Simulation summary

r2SCAN predicts that La8CoIr2 (C2/m) has an average QTAIM charge of La of 0.79 e, an average QTAIM charge of Co of -1.72 e and an average QTAIM charge of Ir of -2.29 e.

r2SCAN gives tetragonal Zn3CuPd4 (I4/mmm) a ρλ figure of merit along the worst transport axis of 15.9 ×10⁻¹⁶ Ω m².

r2SCAN gives orthorhombic Al4RuSr (Pmma) a formation energy per atom of -0.4 eV atom⁻¹.

r²SCAN+rVV10 predicts that monoclinic NpCaNa2Br8 (P2/m) has an electron density-of-states effective mass of 6.9 m₀, a 300 K effective density of conduction-band states NC of 4.5e+20 cm^-3, an energy difference from the first conduction band to the next with the same spin of 0.00 eV, an energy of the opposite-spin conduction band minimum above the CBM of 0.84 eV, an effective mass (holes) of 6.0 m₀ and a hole density-of-states effective mass of 3.3 m₀.

r2SCAN gives AlZr2C MAX phase an unscreened Drude ħω_p of 3.91 eV, a minimum unscreened plasma energy over polarizations of 2.01 eV, a lowest-energy plasmon of 16.78 eV, a solar absorptance of an opaque sample of 50 %, a daylight transmission at 10 nm thickness of 34 % and a width of the hyperbolic region of 0.00 eV.

r2SCAN predicts that Li4DyY3S8 (R-3m) has a per-atom electron population of the occupied Dy(5d) states of 1.8, a per-atom electron population of the occupied Y(4d) states of 1.8, a per-atom electron population of the occupied S(3p) states of 4.9 and a normalized first moment of the occupied S 3p projected density of states about the VBM of -1.77 eV.

r2SCAN gives hexagonal Hf5Ge3P (P63/mcm) a R(450 nm) of 48 %, a R(550 nm) of 51 %, a R(633 nm) of 50 % and a R(650 nm) of 50 %.

r2SCAN gives rhombohedral AuTa14S2 (R-3) an average interband ε₂ between 800 and 2500 nm of 48.

r²SCAN+rVV10 predicts that orthorhombic ZnRhBa3 (Pmmn) has a R(450 nm) of 57 %, a R(550 nm) of 54 %, a R(633 nm) of 49 % and a R(650 nm) of 49 %.

r²SCAN+rVV10 predicts that Ca4SbAsI2 (P2/m) has an energy above the hull (EAH) of 19 meV/atom, an E_coh of 3.76 eV atom⁻¹, a density of 3.93 g/cm³ and an E_form (SOC) of -1.548 eV atom⁻¹.

r2SCAN predicts that trigonal PuNaKF6 (P-31c) has an atomic volume of 19 Å³ per atom.

r2SCAN predicts that rhombohedral IrCa3O6 (R-3) has an average electron effective mass of 5.80 m₀.

HSE06 predicts that monoclinic URbF5 (P21/c) has a theoretical bandgap of 3.5 eV.

r2SCAN predicts that tetragonal InPt7Ge2 (I4/mmm) has an average QTAIM charge of Pt of -0.41 e, an average QTAIM charge of In of 1.16 e and an average QTAIM charge of Ge of 0.86 e.

r²SCAN+rVV10 predicts that monoclinic Sn4TeSe3 (Pm) has a per-atom electron population of the occupied Sn(5s) states of 1.8, a normalized first moment of the occupied Sn 5s projected density of states about the VBM of -6.11 eV, a per-atom electron population of the occupied Sn(5p) states of 1.9, a per-atom electron population of the occupied Te(5s) states of 1.8, a normalized first moment of the occupied Te 5s projected density of states about the VBM of -11.25 eV and a per-atom electron population of the occupied Te(5p) states of 4.3.

r²SCAN+rVV10 gives monoclinic Pa2LiCs2Se6 (C2/m) a me* along b of 3.8 m₀ and an electron effective mass along the a axis of 6.9 m₀.

r2SCAN predicts that rhombohedral Ga2Mn2Cr3 (R-3m) has a per-atom electron population of the occupied Ga(4p) states of 2.8 and a centre of gravity of the occupied Ga 4p states with respect to the Fermi energy of -3.51 eV.

r2SCAN predicts that K3Sc3SnS8 (R-3m) has an atomic volume of 24 Å³ per atom.

r2SCAN gives CuSn2S4 (Fd-3m) a perceptual lightness L* of 60, an a* value of 1, a CIE b* of 0.00 and a colour coordinate C* (CIELAB) of 1.

r²SCAN+rVV10 shifted to the HSE06 gap predicts that gratonite Pb9As4S15 has a theoretical E_onset − Eg of 0.13 eV, a photon energy hν at the 10 per micron onset of direct absorption of 2.52 eV, a direct-transition absorption coefficient α(589 nm) of 0.00 per μm and an ideal solar cell efficiency for a 0.5 μm thick absorber with direct absorption only of 15.1 %.

r2SCAN gives tetragonal In2AuPtSr (P4/nmm) an atomic volume of 24 Å³ per atom.

r2SCAN predicts that Sc3Cu9Ga2 (Immm) has an atomic volume of 15 Å³ per atom.

HSE06 predicts that monoclinic In2RaO4 (P21/m) has a theoretical bandgap of 3.4 eV.

r2SCAN predicts that NiIrZn (C2/m) has a per-atom electron population of the occupied Ni(3d) states of 8.9, a centre of gravity of the occupied Ni 3d states with respect to the Fermi energy of -1.77 eV, a per-atom electron population of the occupied Ir(5d) states of 8.2, a centre of gravity of the occupied Ir 5d states with respect to the Fermi energy of -3.38 eV, a per-atom electron population of the occupied Zn(3d) states of 10 and a centre of gravity of the occupied Zn 3d states with respect to the Fermi energy of -7.57 eV.

r²SCAN+U gives hexagonal KMnCO3F (P-6c2) a Curie–Weiss temperature of -60 K.

r²SCAN+rVV10 predicts that orthorhombic Mn2BaSe3 (Cmcm) has a ∂Eg/∂p of -71.4 meV/GPa, a theoretical hydrostatic deformation potential of the gap (dE_g/dlnV) of 3.40 eV, a theoretical slope of the minimum direct gap vs. ln(V/V0) of 3.79 eV, a d ln M/d ln V of 0.17 and a bulk modulus B of 47.6 GPa.

r2SCAN gives trigonal WIn2Ba3O9 (P-3m1) an energy above the hull (EAH) of 8 meV/atom, an E_coh of 5.57 eV atom⁻¹, a density of 7.42 g/cm³ and an E_form (SOC) of -2.603 eV atom⁻¹.

r²SCAN+rVV10 predicts that FrGeH3 (Pmn21) has a me* along b of 0.38 m₀, an electron effective mass along the a axis of 0.90 m₀ and an electron effective mass along [001] of 1.1 m₀.

In experiments on BeO (P63mc), the cohesive energy is 282.8 kcal/mol and the density is 3 g/cm³ (fiber). r2SCAN gives hexagonal beryllium oxide (BeO) (P63/m) an energy above the hull (EAH) of 72 meV/atom, an E_coh of 6.23 eV atom⁻¹ and a density of 2.57 g/cm³.

HSE06 gives monoclinic WRb2F7 (C2/c) a max abs(m) in W atomic spheres of 0.46 μ_B.

r2SCAN gives triclinic Nb5Ba16N19 (P-1) an average QTAIM charge of Ba of 1.36 e, an average QTAIM charge of Nb of 2.16 e and an average QTAIM charge of N of -1.72 e.

r2SCAN gives monoclinic Rb2HgHF6 (C2/m) a largest sphere-integrated spin magnetic moment of 0.33 μ_B.